{"formula": "Cl on O's site in amorphous In-Ga-Zn oxide (In:Ga:Zn = 10:1:1)", "case": "at an O site originally bonded to In at 2.01 Å, In at 2.12 Å, In at 2.14 Å", "xc": "HSE06 hybrid DFT", "remark": "a learned potential made the glass; not checked against measurements; one site in one model; includes a lasting rearrangement of the glass", "reaction energy ΔE for V_O (charge 0) + ½Cl2 → filled site (charge +1) with EF at the conduction band minimum (negative if favourable) [eV]": -1.71, "reaction energy ΔE for V_O (charge +2) + ½Cl2 → filled site (charge +1) with EF at the conduction band minimum (negative if favourable) [eV]": -2.00}
{"formula": "Cl-doped amorphous Ga-Zn-O (one Cl_O, Ga:Zn = 1:1)", "case": "in place of an O atom that had two Ga neighbors at 1.85 and 1.89 Å and one Zn neighbor at 1.97 Å", "xc": "HSE06 (relaxed in HSE06)", "remark": "a learned potential made the glass; not checked against measurements; one site in one model", "reaction energy ΔE for V_O (charge 0) + ½Cl2 → filled site (charge +1) with EF at the conduction band minimum (negative if favourable) [eV]": -1.55, "reaction energy ΔE for V_O (charge +2) + ½Cl2 → filled site (charge +1) with EF at the conduction band minimum (negative if favourable) [eV]": -1.98}
{"formula": "chlorine substituting for oxygen in amorphous indium gallium zinc oxide (In:Ga:Zn = 4:2:3)", "case": "nearest neighbors of the original O atom: Ga (1.82 Å), Zn (1.97 Å), Zn (2.02 Å), In (2.26 Å)", "xc": "HISS", "remark": "a learned potential made the glass; not checked against measurements; one site in one model; includes a lasting rearrangement of the glass", "reaction energy ΔE for V_O (charge 0) + ½Cl2 → filled site (charge +1) with EF at the conduction band minimum (negative if favourable) [eV]": -1.96, "reaction energy ΔE for V_O (charge +2) + ½Cl2 → filled site (charge +1) with EF at the conduction band minimum (negative if favourable) [eV]": -2.09}
{"formula": "F-doped amorphous Ga-Zn-O (one F_O, Ga:Zn = 1:5)", "case": "oxygen site, original nearest neighbors: Ga 1.87 Å, Zn 2.02 Å, Zn 2.03 Å, Zn 2.12 Å", "xc": "HISS", "remark": "a learned potential made the glass; not checked against measurements; one site in one model; includes a lasting rearrangement of the glass", "reaction energy ΔE for V_O (charge 0) + ½F2 → filled site (charge +1) with EF at the conduction band minimum (negative if favourable) [eV]": -5.05}
{"formula": "Cl on O's site in amorphous Ga-Zn oxide (Ga:Zn = 2:1)", "case": "at an O site originally bonded to Ga at 1.94 Å, Zn at 1.97 Å, Zn at 1.98 Å, Ga at 2.13 Å", "xc": "r2SCAN meta-GGA", "remark": "a learned potential made the glass; not checked against measurements; one site in one model", "reaction energy ΔE for V_O (charge 0) + ½Cl2 → filled site (charge +1) with EF at the conduction band minimum (negative if favourable) [eV]": -2.35, "reaction energy ΔE for V_O (charge +2) + ½Cl2 → filled site (charge +1) with EF at the conduction band minimum (negative if favourable) [eV]": -2.59}